Calculated properties

With r2SCAN+U, we obtain for Cu3In2(PO4)4 in P21/c a 3d-projected electron count per Cu site in the occupied bands of 9.2, an occupied Cu 3d band center relative to the valence band maximum of -3.26 eV, a 5s-projected electron count per In site in the occupied bands of 0.5, an occupied In 5s band center relative to the valence band maximum of -6.61 eV, a 5p-projected electron count per In site in the occupied bands of 0.7 and an occupied In 5p band center relative to the valence band maximum of -5.07 eV.